Ge₂IrPd(100) surface (space group Pmn2₁, No. 31), 3.6 Å film
functional: DFT-r2SCAN
workfunction: 4.83 eV